Computed values

Task: estimate the ωB97X-D3(BJ) result for the gas-phase ligand exchange Cu(dmap)2 + AlH(CH3)2 → CuH(dmap) + Al(dmap)(CH3)2 (dmap: 1-dimethylamino-2-propoxide).
Answer: r_Cu–H (new bond in product 1) 1.52 angstrom, Cu-H Mayer BO (bond formed, product 1) 0.94, Cu Hirshfeld charge (first product) 0.47 e, r_Al–O (new bond in product 2) 1.76 angstrom, MBO of the newly formed Al–O bond in product 2 1.43 and Hirshfeld partial charge q(Al) in the second product 0.46 e